a near-interface oxygen interstitial in SiO2/4H-SiC(11-20) (7.4 Å deep in the 4H-SiC at interface 2, +2 charge state bonded to 1 C + 2 Si, -2 charge state bonded to 4 Si) was studied in HSE06 (remark: one site in one model), where its net spin moment (charge state +1) equals 1 μB, its length of the O atom's shortest bond, to C (charge state +1) equals 1.377 Å, its intrinsic atomic orbital (IAO) charge of the O atom (charge state +1) equals -0.55 e and its largest Hirshfeld spin of one atom, on C (charge state +1) equals 0.54 μB.

Cu substituting for Ti (Cu_Ti) in rutile (TiO2) (spin state with total moment 3 μB for defect charge 0 and 2 μB for defect charge -1) was studied in DD-r²SCAN (remark: the same atoms are lower as another defect; depends on the cell's size; from an extrapolated curve; such values missed their lab check), where its relaxation energy (charge 0, from the geometry of charge -1) equals 1.15 eV and its Huang Rhys factor (charge 0, from the geometry of charge -1) equals 33.

The Na–Li complex (Na_Mg–Li_Mg) in MgO (minimum-energy configuration at every charge state) was studied in HSE06 (remark: the supercell may bias an open shell's anisotropy; not checked against measurements), where its slope of the formation energy with tensile biaxial strain in the (001) plane (charge 0, minimum over orientations) equals -100 meV/%, its slope of the formation energy with tensile biaxial strain in the (001) plane (charge 0, maximum over orientations) equals -86 meV/%, its slope of the formation energy with tensile strain under uniaxial stress along [110] (charge 0, minimum over orientations) equals -90 meV/% and its slope of the formation energy with tensile strain under uniaxial stress along [110] (charge 0, maximum over orientations) equals -5 meV/%.

A single additional Al atom in Ni5Al3 [Cmmm] (on the Ni sublattice, displacing the host Ni, axes chosen with a < b) was studied in PBEsol + defect scattering theory (remark: not checked against measurements; less reliable, as a host atom has left its site; may depend on the cell's size), where its residual resistivity in the dilute limit (averaged over directions) equals 46.5 μΩ cm per at.%.

Within r²SCAN+rVV10, rutile TiO2 with 1 In for Ti and 1 V for Ti in 16 formula units (lowest arrangement found, stress-free, space group Cm, the ideal rutile cell's axes a ≤ b) (remark: not checked against measurements; undoped rutile TiO2 comes out much too soft; includes local shifts around the defects) is found to have a mean polar displacement of Ti along a of 0.009 Å, a mean polar displacement of Ti along b of 0.009 Å and a mean polar displacement of Ti along c of 0.054 Å.

Within r²SCAN on r²SCAN+rVV10 geometries, a surface Ge atom (bonded to 3 Ge, and to F of the adsorbate; 0.1 Å below the adsorbate-free surface's top heavy atom) beside reacted F2 (split into HF (with H from the slab, with no bond to the surface) and F (on Ge)) on H–Ge(100)(2×1) with one Ge–H bond per dimer atom (adsorbed at a surface density of 0.78 × 10¹⁴ per cm²) (remark: other products may be lower) is found to have a Bader charge of Ge (ground state) of 0.57 e and a Bader charge of Ge (with the core hole, counting its charge) of 0.36 e.

The La–Al complex (La_Zr–Al_Hf) in HfZrO4 [Pc] (polar orthorhombic phase, Hf and Zr in alternate (001) planes, charge -1, spin 1/2, about C1 symmetry, nucleus: O with 1 Al at 1.87 Å, 1 O at 2.11 Å, 1 Zr at 2.14 Å and 1 La at 2.50 Å, with the most spin) was studied in r²SCAN on HSE06 geometries (remark: this charge is never the stable one; in a test radical the isotropic part was over 25% off the all-electron value), where its isotropic ¹⁷O hyperfine coupling a equals -79.9 MHz and its axial ¹⁷O hyperfine coupling b (A∥ = a + 2b) equals -75.1 MHz.

Nb_Cu in CuAl2(001) (θ phase, Al-terminated, site depth 1.0 Å) was studied in rev-vdW-DF2 (remark: this method missed its lab check on pure metals; reference state: a whole plane shifted sideways, so it may depend on the slab's size), where its segregation energy (from the like site 3.5 Å deep, negative if this site is favored) equals -0.72 eV.

Within HSE06, a Ge atom (bonded to 1 Si at 2.40 Å and 2 Ge at 2.52 to 2.54 Å; 0.0 Å from the defect's centre; 0.3 Å into the Si0.25Ge0.75 from the interface) at a Ge dangling bond (backed by two Ge and one Si) (charge -1; 0.3 Å into the Si0.25Ge0.75 from the interface) in a stack of SiO2 on relaxed Si0.25Ge0.75(001) (remark: one small model of the interface; the alloy is an ordered stand-in) is found to have an intrinsic-atomic-orbital (IAO) charge of Ge (ground state) of -0.26 e.

F on N's site next to In on Ga's site in wurtzite GaN [P63mc] (charge +1, spin 1/2, about Cs symmetry, nucleus: Ga with 4 N at 1.93 to 1.99 Å, 5.23 Å from the atom with the most spin) was studied in r²SCAN on HSE06 geometries (remark: this charge is never the stable one; the isotropic part lacks core polarization; in a test radical the isotropic part was over 25% off the all-electron value), where its isotropic ⁶⁹Ga hyperfine coupling a equals 27.7 MHz and its axial ⁶⁹Ga hyperfine coupling b (A∥ = a + 2b) equals 1.64 MHz.

extra C atom at an interstitial site near the amorphous HfO2/amorphous InGaZn4O7 interface (4.5 Å into the amorphous InGaZn4O7 from interface 2, bonded to 3 O at charge +4, bonded to 1 Ga + 2 O at charge +2) was studied in HISS (remark: one site in one model; a metastable level in HSE06; the glass itself may hold the carrier; includes a wider rearrangement of the stack; the defect moves or rebonds away from this site; not converged with the cell's size; the same calculation in HSE06 missed its lab check), where its transition level above valence band of amorphous InGaZn4O7 (+4/+3) equals 3.18 eV.

Within r²SCAN, an interstitial Ta atom (Ta_i) in alpha-Al2O3 (minimum-energy configuration at every charge state) (remark: not checked against measurements) is found to have a lowest principal value of the elastic dipole (positive if it expands the crystal) (charge +3, Fermi level at the valence band top) of 30.6 eV, a middle principal value of the elastic dipole (positive if it expands the crystal) (charge +3, Fermi level at the valence band top) of 30.6 eV and a highest principal value of the elastic dipole (positive if it expands the crystal) (charge +3, Fermi level at the valence band top) of 63.0 eV.

An O atom (bonded to 2 Ga and 2 Zn; 2.88 Å from the defect) at interstitial H (charge -1; as a hydroxyl; nearest metals Zn at 2.5 Å, Zn at 2.6 Å, Zn at 3.0 Å, Ga at 3.0 Å and Zn at 3.2 Å) in amorphous gallium zinc oxide with an atomic Ga:Zn ratio of 1:1 was studied in r²SCAN (remark: such values missed their lab check; a learned potential made the glass; metals trap two of the electrons), where its quadrupole coupling C_Q of ¹⁷O equals -3.82 MHz and its field-gradient asymmetry η equals 0.39.

gaseous RuCp (name: (cyclopentadienyl)ruthenium) was studied in G0W0@ωB97X-D3(BJ)//ωB97X-D3(BJ) (remark: not checked against measurements), where its binding energy of occupied level 7 (counted from the highest, with levels of like energy grouped) equals 9.6 eV, its binding energy of occupied level 8 (counted from the highest, with levels of like energy grouped) equals 9.8 eV, its binding energy of occupied level 9 (counted from the highest, with levels of like energy grouped) equals 12.6 eV, its binding energy of occupied level 10 (counted from the highest, with levels of like energy grouped) equals 12.9 eV, its binding energy of occupied level 11 (counted from the highest, with levels of like energy grouped) equals 13.8 eV and its binding energy of occupied level 12 (counted from the highest, with levels of like energy grouped) equals 14.0 eV.

the second transition state in the aqueous cleavage of the Cd-S bond of Cd(OH)(H2O)2-SH (a cluster model of CdS) by HF (3 further explicit waters, etchant at 1 mol/L, a path on which the metal first binds the new group; at this point: Cd-S breaks) was studied in ωB97M-V/SMD//B3LYP-D4, where its Cd-S Wiberg bond order (bond to the leaving group) equals 0.03, its intrinsic atomic orbital charge on the central Cd equals 1.59 e and its intrinsic atomic orbital charge on the leaving S equals -0.80 e.

An ordered monolayer of the carboxylic acid C12H22O2 (R-COOH → RCOO* + ½ H2, R = undec-10-enyl) on bare Ir(111) (4.49 molecules per nm², 2 per cell) was studied in rev-vdW-DF2, where its number of gauche bonds in the tails equals 0 per cell, its mean number of bonds to the surface equals 2 per molecule and its mean bond length from the molecule's O to the surface's Ir equals 2.11 Å.

Zn substituting for Bi (Zn_Bi) in rhombohedral Bi2Se3 [R-3m] (using elemental reference phases for the atomic chemical potentials) was studied in HSE06 (remark: not checked against measurements), where its formation energy with Fermi level in mid gap equals -0.16 eV, its most stable charge with Fermi level in mid gap equals -1 e and its formation energy with Fermi level at valence band top (charge -1) equals 0.26 eV.

Within optB88-vdW on rev-vdW-DF2 geometries, an ordered monolayer of the phosphonic acid C11H25O3P (R-PO(OH)2 → RPO3H* + ½ H2, R = undecyl) on Rh(111) (clean surface) (4.02 molecules per square nanometre, with 1 in the computational cell) (remark: not checked against measurements; noisy by about 0.05 eV) is found to have a work function of the uncoated surface of 5.47 eV.

cubic SrTiO3 (Pm-3m) doped with Nb on 12.5% of the Ti sites (2.1×10²¹ cm⁻³) (neutral dopants on a regular lattice, r2SCAN cell of the dopant-free crystal, SOC off) was studied in TASK on r²SCAN geometries (remark: not checked against measurements; forms that distort the whole host were lower), where its mean energy of the Nb d level in the conduction band (above the valence band edge) equals 5.42 eV, its bottom of the Nb d level in the conduction band (above the valence band edge) equals 5.17 eV, its top of the Nb d level in the conduction band (above the valence band edge) equals 5.73 eV, its filling of the Nb d level in the conduction band equals 0.0 % and its share on Nb of the Nb d level in the conduction band equals 31 %.

A Ga atom (bonded to 5 O at 1.91 to 2.03 Å) in amorphous In-Ga oxide (In:Ga = 2:1) (defect-free, quenched sample 4) was studied in r²SCAN (remark: such values missed their lab check; a learned potential made the glass), where its quadrupole coupling C_Q of ⁷¹Ga equals 13.0 MHz and its field-gradient asymmetry η equals 0.45.

Within rev-vdW-DF2, the band of the up-and-down vibration of H bonded to three Mo (mixed with the in-plane vibration of H bonded to three Mo; one mode per cell) at the reacting site after the step SiH4 → SiH3* + H* on bare (110)-oriented Mo (1.1 nm² surface cell) (remark: not checked against measurements; the product may have lower forms) is found to have an infrared intensity (per cell, field normal to the surface) of 0.1 km/mol.

Within r²SCAN on r²SCAN+rVV10 geometries, reacted HCOOH (inserted into a surface Si-Si bond) on Si(100)-(2×1), with one NH2 and one H on each dimer, and every NH2 on the same side of the row (coverage 0.85 per nm²) (remark: other products may be lower) is found to have a shift of the vacuum level by the adsorbate (relative to the adsorbate-free surface) of -0.05 eV.

Within r²SCAN+rVV10, initially bare Nb(110), after adsorbing 13.0 S per nm² (0.92 nm² cell) (remark: a rebuilt layer, which a real surface needn't reach; this method missed its lab check on level shifts) is found to have a work function of 4.12 eV and a change in work function from the unmodified surface of -0.57 eV.

Within DD-PBE0 on HSE06 geometries, the Sc–F complex (Sc_Hf–F_O) in m-HfO2 (charge +1, spin 1/2, on the O site with 3 Hf at a mean 2.08 Å, about C1 symmetry, nucleus: Sc with 6 O at 2.09 to 2.21 Å and 1 F at 2.19 Å, part of the defect, 2.16 Å from the atom with the most spin) (remark: transition-metal guests' couplings missed their lab check) is found to have an isotropic ⁴⁵Sc hyperfine coupling a of -11.5 MHz and an axial ⁴⁵Sc hyperfine coupling b (A∥ = a + 2b) of 0.30 MHz.

Within HSE06 ΔSCF on r²SCAN geometries, an O atom (neighbours Ga at 1.79 Å (which has 4 O), Zn at 1.91 Å (4 O), Zn at 1.93 Å (4 O); 2.53 Å from the defect) at interstitial H (charge -1; as H on metal; nearest metals Zn at 1.6 Å, Zn at 1.7 Å, Zn at 2.5 Å, Zn at 3.0 Å and Ga at 3.0 Å) in amorphous gallium zinc oxide with an atomic Ga:Zn ratio of 1:5 (remark: not checked against measurements; a learned potential made the glass; usually not the lowest form at this charge; includes a lasting rearrangement of the glass; without the cell's charged background, about 0.2 eV higher per unit of positive charge) is found to have a core-level O 1s binding-energy shift (relative to its element's mean in the defect-free film) of -0.61 eV.

SiH2Cl2 adsorbed on Si-terminated NbSi2(10-12) precovered with 13.7 Si per nm² (1.53 nm² cell) was studied in r²SCAN+rVV10//rev-vdW-DF2 (remark: the same calculation in rev-vdW-DF2 missed its lab check on clean surfaces; the layer has a lower arrangement that the search missed), where its adsorption energy (negative if bound) equals -0.44 eV.

gaseous CoCp(CO)(OH2) (name: aqua(carbonyl)(cyclopentadienyl)cobalt) was studied in binary-encounter-Bethe (BEB) theory on G0W0 levels//ωB97X-D3(BJ) (remark: not checked against measurements; a ground state's spin is unsure), where its peak total electron-impact ionization cross section equals 22.3 Å² and its electron energy at the peak of the ionization cross section equals 85 eV.

Within RPBE//r²SCAN+rVV10, the reaction Sn* + 4 F* + 2 CO(g) → Sn vacancy + SnF4(CO)2(g) at a top Sn atom (originally bonded to 6 F) on SnF4(001) (1.65 nm² cell) (remark: not checked against measurements) is found to have an overall reaction energy per atom removed of 1.38 eV.

The H–vacancy complex (H_i–V_Si) in 4H-SiC (hexagonal Si site, spin moment 2 μB in charge state -1 and 1 μB in charge state -2, metastable in charge state -2) was studied in r²SCAN (remark: the spin is unsure; this method missed its lab check), where its transition level above valence band (-1/-2) equals 1.95 eV and its transition level below conduction band (-1/-2) equals 0.66 eV.

Within r²SCAN, BaTiO3(110) surface [P4mm] (tetragonal perovskite structure, 16.8 Å slab, a cut that shares one atomic plane's atoms between the two sides, with O outermost on both sides, reconstructed in a cell of 6.96 × 6.96 Å at 107°, for the O atom 0.47 Å below the outermost atom) (remark: in r2SCAN the structure is unstable, or nearly so, even before it's strained; may depend on the slab's thickness) is found to have a Bader charge of -1.20 e and a shortest O-Ti distance of 1.738 Å.

a parallel MgCl2-on-PtS2 heterobilayer sliding from the AbC AbC to the AbC BcA configuration (atomic planes listed from the bottom, A/B/C for anions, layers strained to share one in-plane unit cell) was studied in optB86b-vdW (remark: not checked against measurements; this method probably binds layers somewhat too strongly), where its interlayer binding energy (in AbC AbC stacking) equals 17.92 meV/Å², its sliding barrier (out of AbC AbC stacking) equals 13.53 meV per unit cell, its sliding barrier per area (out of AbC AbC stacking) equals 1.226 meV/Å² and its sliding barrier (out of AbC BcA stacking) equals 11.18 meV per unit cell.

Within B2GP-PLYP-D3(BJ)//ωB97X-D3(BJ), the gas-phase dissociative ionization e⁻ + YCl2(NiPr2) → YCl2 + NiPr2⁺ (rearranged) + 2 e⁻ (remark: not checked against measurements) is found to have a thermochemical threshold energy at 0 K of 8.57 eV.